Calculated properties

TlAgPd<sub>2</sub> [P4/mmm]; r²SCAN; mean Bader basin volume (Pd): 17.2 Å³; mean Bader basin volume (Ag): 16.3 Å³; mean Bader basin volume (Tl): 18.3 Å³
Am<sub>2</sub>TlCl<sub>6</sub> [P-31m]; r2SCAN+rVV10; computed band gap: 0.00 eV